polar orthorhombic HfO$_2$ (space group Pca2$_1$, #29), carbon-for-oxygen substitution (CO), on O bonded to 4 Hf at 2.18 Å on average, magnetization 0 μB per cell at charge +2 and 1 μB per cell at charge +1, not the lowest-energy form at charge +1 by DD-r²SCAN (remark: it has rearranged away from the named sites) -> transition level above valence band (+2/+1) 4.91 eV, transition level below conduction band (+2/+1) 1.97 eV
rearranged form of bare β-Ga2O3(010), then modified (O replaced by 2 F: 0.7 per nm²), recoil ejection of GaF from the surface, 16.23 eV outward normal kick, whole GaF moiety with shared ligands, anchored by 3 Ga-O and 1 F-Ga bonds, Ga 0.53 Å below the highest atom, 1.37 nm² cell, 0 K, 1 trajectory by r²SCAN molecular dynamics -> kinetic energy of the GaF along the normal (at 87.95 fs) 3.76 eV, kinetic energy of the GaF along the normal (at 106.66 fs) 3.49 eV, kinetic energy of the GaF along the normal (at 123.94 fs) 3.37 eV
pristine W(110), O atom (bonded to S, and to W of the surface) of intact adsorbed MeSO3H, coverage = 0.88/nm2 by PBEsol ΔSCF on r²SCAN+rVV10 geometries (remark: its lab check passed, but had no case like this; at best metastable, as a reacted form is lower) -> core-level O 1s binding energy (from the Fermi level, calibrated to one measured line) 532.68 eV
acid dissociation [Ru(C$_{10}$H$_{13}$N$_2$O$_8$)(H$_2$O)] ⇌ [Ru(C$_{10}$H$_{12}$N$_2$O$_8$)(H$_2$O)]⁻ + H⁺ in water, ligand, in any protonation state: ethylenediaminetetraacetate by ωB97M-V/C-PCM//B3LYP-D4 with no outer waters and a literature proton hydration energy (remark: the same calculation in ωB97M-V/SMD missed its lab check) -> pKa at 25 °C 0.4
amorphous Ga-Zn-O with Ga:Zn = 1:5, Zn atom (bonded to 4 O; 2.47 Å from the defect) at an O vacancy holding two H (charge +2; as one H on metal and a hydroxyl; the missing O was bonded to 4 Zn; nearest metals Zn at 1.9 Å, Zn at 2.0 Å, Zn at 2.4 Å, Zn at 2.7 Å and Zn at 3.5 Å) by r2SCAN meta-GGA (remark: not checked against measurements; a learned potential made the glass; without the cell's charged background, about 0.2 eV higher per unit of positive charge; with the core hole its sign may differ) -> initial-state Zn 1s binding-energy shift (relative to its element's mean in the defect-free film) 0.61 eV, initial-state Zn 1s binding-energy shift (relative to the same atom without the defect) 0.11 eV
thermal ALD cycle Mo(C$_6$H$_6$)$_2$ / purge / O$_2$ / purge for Mo on Mo(111), doses: 10 Pa for 2 s then 100 Pa for 10 s, with 5 s purges by a mean-field microkinetic model on optB88-vdW//rev-vdW-DF2 (worse than guessing on published processes) (remark: this model missed its lab check; the growth of metal is probably false, as such processes give oxides; the model has no sink for the precursor's carbon, so any that stays limits growth; no sign that the precursor is stable; saturation is unsure, as dense layers rebuild the surface) -> highest temperature of the ALD window (scanned from 50 to 400 °C) 400 °C
OH- and H-passivated Ge(100)-2×1 (one of each per dimer, OH lining one side of the row and H the other), reacted C2H4 (inserted into a surface Ge-Ge bond), coverage = 0.78/nm2 by r²SCAN on r²SCAN+rVV10 geometries (remark: other products may be lower) -> shift of the vacuum level by the adsorbate (relative to the adsorbate-free surface) -0.27 eV
AlCl2 + NiCl2 → AlCl3 + NiCl reaction with all species adsorbed on Al-terminated NiAl(100) by r²SCAN+rVV10//rev-vdW-DF2 (remark: the same calculation in rev-vdW-DF2 missed its lab check; the saddle has no imaginary mode on a rigid slab; the saddle is only one stage's, and another may be higher; DFT didn't follow the whole path) -> activation barrier from the separately adsorbed reactants 0.26 eV
HfZrO$_4$ (space group Pc, #7), aluminum–gallium complex (AlZr–GaHf), polar orthorhombic phase, Hf and Zr in alternate (001) planes, charge -1, spin 1/2, about C1 symmetry, nucleus: O with 1 Zr at 2.02 Å and 2 Hf at 2.02 to 2.11 Å, 2.82 Å from the atom with the most spin by HSE06 hybrid DFT (remark: this charge is never the stable one) -> principal ¹⁷O hyperfine value (smallest in size) -0.40 MHz, principal ¹⁷O hyperfine value (middle in size) -0.51 MHz, principal ¹⁷O hyperfine value (largest in size) -9.40 MHz, core-polarization part of the isotropic ¹⁷O hyperfine coupling 2.20 MHz
[VO(H$_3$SiO$_4$)(H$_2$O)$_4$]⁺ dissolved in water, octahedral, doublet, ligand bound by 1 O, protonated at O ×3; ligand, in any protonation state: silicate by ωB97M-V/SMD//B3LYP-D4 with 12 explicit outer waters -> total intrinsic atomic orbital charge on the outer waters 0.56 e
In-Ga-Zn oxide (amorphous, 1:1:2 metal atomic ratio), Zn atom (bonded to 4 O; 2.59 Å from the defect) at interstitial H (charge +1; as a hydroxyl; nearest metals Ga at 2.5 Å, Zn at 2.6 Å, Ga at 2.7 Å, In at 2.7 Å and In at 2.8 Å) by r2SCAN meta-GGA (remark: not checked against measurements; a learned potential made the glass; includes a lasting rearrangement of the glass; without the cell's charged background, about 0.2 eV higher per unit of positive charge; with the core hole its sign may differ) -> initial-state Zn 1s binding-energy shift (relative to its element's mean in the defect-free film) 0.33 eV, initial-state Zn 1s binding-energy shift (relative to the same atom without the defect) -0.19 eV
the reaction SiIOCH(CH3)2* → CH3CH(CH3)O* + SiI* on Si-terminated C49-TiSi2(021) (axes a < c < b) by rev-vdW-DF2 -> O-Si distance in the transition state (breaking bond) 2.26 Å, magnitude of the transition state's imaginary frequency (rigid slab) 160 cm-1, net Bader charge on the adsorbate in the transition state -0.76 e, zero-point correction to the forward barrier -0.03 eV
an interstitial O2 molecule in amorphous In-Zn oxide (In:Zn = 1:1), mean over sites beside voids by r2SCAN meta-GGA (remark: a learned potential made the glass; not checked against measurements, and a related check on crystals missed) -> transition level below conduction band (0/-2) 0.16 eV
amorphous Ga-Zn-O with Ga:Zn = 5:1, Ga atom (bonded to 4 O; 3.16 Å from the defect) at an O vacancy (charge 0; the missing O was bonded to 2 Ga and 1 Zn; nearest metals Ga at 1.6 Å, Ga at 1.6 Å, Zn at 2.3 Å, Ga at 2.9 Å and Ga at 3.2 Å) by r2SCAN meta-GGA (remark: not checked against measurements; a learned potential made the glass; with the core hole its sign may differ) -> initial-state Ga 1s binding-energy shift (relative to its element's mean in the defect-free film) 0.08 eV, initial-state Ga 1s binding-energy shift (relative to the same atom without the defect) -0.03 eV
FE KNbO$_3$ (tetragonal, P4mm, (001) orientation) between the Co-terminated faces of two CoAl(001) electrodes shorted together, 16 cation planes thick, ending in NbO2 below and KO above, CsCl-type CoAl strained to fit the film, abrupt single-domain model, polarized toward the top interface, reached by spontaneous reversal from the opposite polarity, at the interface that the polarization points away from by r²SCAN+rVV10 (remark: not checked against measurements) -> areal density of contacts from the film's Nb to the electrode's Al 6.3 per nm², shortest length of contacts from the film's Nb to the electrode's Al 3.26 Å, mean length of contacts from the film's Nb to the electrode's Al 3.26 Å
tetragonal GeO$_2$, arsenic-for-germanium substitution (AsGe), charge 0, spin 1/2, about D2h symmetry, nucleus: O with 2 Ge at 1.87 to 1.91 Å and 1 As at 1.93 Å, 1.93 Å from the atom with the most spin, mean of 4 alike by HSE06 hybrid DFT (remark: this charge is never the stable one) -> isotropic ¹⁷O hyperfine coupling a -109 MHz, axial ¹⁷O hyperfine coupling b (A∥ = a + 2b) -15.8 MHz, quadrupole coupling eQVzz/h of ¹⁷O 8.26 MHz, field-gradient asymmetry η 0.08, net spin on the atom (in its Voronoi cell) 0.097 electrons, net s spin on the atom (in its PAW sphere) 0.012 electrons